[rev-vdW-DF2] α-cristobalite SiO2(101) slab bearing 4.9 single silanols (≡Si-OH) per square nanometer of surface, band of the O-H stretch of weakly hydrogen-bonded OH bonded to Si (the 2nd highest in wavenumber of 3 such; one mode per cell) at the reacting site after the step O-H* + HfI4 → O-HfI3* + HI, cell area 1.6 nm² (remark: such values missed their lab check in r2SCAN+rVV10; the product may have lower forms): harmonic frequency = 3568 cm⁻¹
[r2SCAN] bixbyite In2O3 (space group Ia-3, cubic), complex formed by the O self-interstitial and a W-on-In substitution, charge +3, C1 symmetry, further mode above the host's phonon bands: the 2nd highest of 3, largest on an O with 1 W, 3 In and 3 O as neighbours: harmonic vibrational frequency = 659 cm⁻¹
[PBEsol] amorphous Si3N4 with 4.3 NH2 and 4.3 NH per nm², band of the Si-N stretch of NH2 bonded to Si (mixed with the motion of the slab's own bonds; the higher in wavenumber of 2 such; 2 modes per cell) at the reacting site after the step N-H* + SiMe3(NMe2) → N-SiMe3* + HNMe2, 1.2 nm² cell (remark: such values missed their lab check in r2SCAN+rVV10; one small patch, and a learned potential made the glass; the product may have lower forms): intensity-weighted mean harmonic frequency = 835 cm⁻¹
[PBEsol] bare molybdenum (110) substrate, band of the symmetric C-H stretch of CH3 bonded to C (one mode per cell) at the reacting site after the step ZnEt2 → ZnEt* + Et*, cell area 1.1 nm² (remark: such values missed their lab check in r2SCAN+rVV10; the product may have lower forms): harmonic frequency = 2914 cm⁻¹
[r2SCAN+rVV10] otherwise H-terminated Si(110), band of the wag of BH2 bonded to Ge (one mode per cell) at the reacting site after the step BH3(g) → BH2* + H* (at two bonded surface atoms (bare Ge and bare Ge)), cell area 1.3 nm² (remark: the product may have lower forms): harmonic frequency = 865 cm⁻¹, harmonic wavenumber with deuterium substituted for hydrogen = 679 cm⁻¹
[r2SCAN+rVV10] amorphous HfO2 with 6.7 OH/nm², band of the antisymmetric Hf-O stretch of OH bonded to two Hf (mixed with the Hf-O stretch of O bonded to two Hf; the lower in wavenumber of 2 such; 2 modes per cell) at the reacting site after the step O-HfCl3* + H2O → O-HfCl2(OH)* + HCl (earlier: HfCl4 binds at O-H and loses Cl as HCl), cell area 1.2 nm² (remark: such values missed their lab check in r2SCAN+rVV10; one small patch, and a learned potential made the glass; the product may have lower forms; less sure, as it couples to atoms that were held): intensity-weighted mean harmonic frequency = 434 cm⁻¹, harmonic wavenumber with deuterium substituted for hydrogen = 397 cm⁻¹
[HSE06-D3(BJ)] AlN(10-10) passivated with one OH group on every outermost Al and one H atom on every outermost N, band of the Hf-Cl stretch of Cl bonded to Hf (2 modes per cell) at the reacting site after the step O-H* + HfCl4 → O-HfCl3* + HCl, cell area 0.9 nm² (remark: the product may have lower forms; less sure, as it couples to atoms that were held): intensity-weighted mean harmonic frequency = 336 cm⁻¹
[r2SCAN+rVV10] clean Ge(001)-2×1, band of the wag of PH2 bonded to Ge (one mode per cell) at the reacting site after the step PH3(g) → PH2* + H* (at the two atoms of one dimer (bare Ge and bare Ge)), 2.6 nm² cell (remark: the product may have lower forms): harmonic frequency = 636 cm⁻¹, harmonic wavenumber with deuterium substituted for hydrogen = 472 cm⁻¹
[PBEsol] hydroxyl-covered (0001) face of alpha-Al2O3 with 15.3 bridged OH groups/nm², band of the bend of CH bonded to two C and Ru (mixed with the C-C stretch of CH bonded to two C and Ru; the highest in wavenumber of 5 such; 2 modes per cell) at the reacting site after the step O-H* + RuCp2 → O-Ru(C5H5)* + CpH, cell area 1.4 nm² (remark: such values missed their lab check in r2SCAN+rVV10; the product may have lower forms): intensity-weighted mean harmonic frequency = 1372 cm⁻¹
[rev-vdW-DF2] amorphous InGaZnO4 with 6.9 OH/nm², band of the bend of OH bonded to Ga and In (the lower in wavenumber of 2 such; one mode per cell) at the reacting site after the step O-H* + HfCl4 → O-HfCl3* + HCl, cell area 1.2 nm² (remark: such values missed their lab check in r2SCAN+rVV10; one small patch, and a learned potential made the glass; the product may have lower forms): harmonic frequency = 859 cm⁻¹
[PBEsol] bare iridium (111) substrate, band of the bend of CH bonded to two C and Co (the 2nd highest in wavenumber of 6 such; one mode per cell) at the reacting site after the step CoCp(CO)2 → Co(C5H5)(CO)* + CO*, cell area 1.0 nm² (remark: such values missed their lab check in r2SCAN+rVV10; the product may have lower forms): harmonic frequency = 1218 cm⁻¹
[r2SCAN] cubic InP (space group F-43m, cubic), complex formed by antisite P on the In sublattice and a C-on-P substitution, charge -1, C3v symmetry, local vibrational mode: the 2nd highest of 6, 2-fold degenerate: harmonic vibrational frequency = 416 cm⁻¹, harmonic wavenumber for a supercell of 64 lattice sites with single-k-point sampling = 410 cm⁻¹, ω_harm (¹²C → ¹³C at the defect's C) = 402 cm⁻¹
[rev-vdW-DF2] bare ruthenium (0001) substrate, band of the antisymmetric Si-Cl stretch of Cl bonded to Ru and Si (one mode per cell) at the reacting site after the step SiCl4 → SiCl3* + Cl*, cell area 1.0 nm² (remark: such values missed their lab check in r2SCAN+rVV10; the product may have lower forms): harmonic frequency = 357 cm⁻¹